First-principles data

AlCa₂NbO₆ (P2₁/c), (010) surface plane, t_film = 5.4 Å by r2SCAN+D3(BJ) → CBM depth below vacuum 1.57 eV
magnesium metagermanate (MgGeO₃), (110) surface slab, approximately 8 Å thick by r2SCAN-L → CBM depth below vacuum 4.06 eV
strontium orthosilicate (Sr₂SiO₄) (Fddd), (001) surface plane, t_film = 12.9 Å by HISS → CBM depth below vacuum 1.72 eV
RbTiSe2 (C2/c), (001) surface, 8.3 Å film by GGA-PBEsol → CBM depth below vacuum 3.68 eV
H₂S₂SeTh₂, atomically thin sheet by HSE → CBM depth below vacuum 4.16 eV
scandium oxychloride (ScOCl), Br substitutional on Cl (Br_Cl) in a sheet, substitution level 1/8 by GGA-PBEsol → CBM depth below vacuum 4.00 eV
CdHg4S2Se3 (Imm2), (100) surface, 8.5 Å film by LDA → CBM depth below vacuum 4.89 eV
BGeNaO₄ (I4̄), (100) surface plane, t_film = 9.6 Å by GGA-PBEsol → CBM depth below vacuum 4.32 eV